First-principles data

orthorhombic NiPdSi<sub>2</sub> (Pmn2<sub>1</sub>), (100) facet, 6.8 Å thick film by DFT-PBEsol -> surface energy γ 1.80 J/m²
B2NP (R3m), (11-20) surface, 7.2 Å film by DFT (LDA) (remark: doubtful: it includes the strain energy of another functional's geometry) -> surface energy γ 0.91 J/m²
rhombohedral ZnHg<sub>4</sub>SeTe<sub>4</sub> (R3m), (11-20) facet, 6.7 Å thick film by PET-OMat-S (machine-learned potential) -> surface energy γ 0.13 J/m²
orthorhombic ordered W<sub>0.5</sub>Mo<sub>0.5</sub>Si<sub>2</sub> (Cmme), (110) facet, 5.9 Å thick film by WC (remark: doubtful: it includes the strain energy of another functional's geometry) -> surface energy γ 2.66 J/m²
CuZnS2 (P3m1), (11-20) surface, 5.5 Å film by DFT-PBE -> surface energy γ 0.52 J/m²
EuMg2Bi2 (P-3m1), (0001) surface, 7.6 Å film by PET-OMat-S (machine-learned potential) -> surface energy γ 0.45 J/m²
orthorhombic TiMgN<sub>2</sub> (Pnma), (001) facet, 10.7 Å thick film by PBE+rVV10L (remark: doubtful: it includes the strain energy of another functional's geometry) -> surface energy γ 1.59 J/m²
trigonal Te (P3<sub>1</sub>21), (0001) facet, 7.9 Å thick film by PBE+D3(BJ) (remark: doubtful: it includes the strain energy of another functional's geometry) -> surface energy γ 0.88 J/m²
hexagonal IrMn<sub>3</sub> (P6<sub>3</sub>/mmc), (0001) facet, 8.0 Å thick film by DFT-PBEsol (remark: doubtful) -> surface energy γ 3.08 J/m²
YTh3 (Pm-3m), (111) surface, 8.6 Å film by MACE-MPA-0 (machine-learned potential) -> surface energy γ 0.90 J/m²
rhombohedral GaAgNBr (R3m), (11-20) facet, 8.3 Å thick film by DFT-PBEsol -> surface energy γ 0.40 J/m²
Si3CGe2 (P3m1), (11-20) surface, 5.4 Å film by PET-OMat-S (machine-learned potential) -> surface energy γ 0.69 J/m²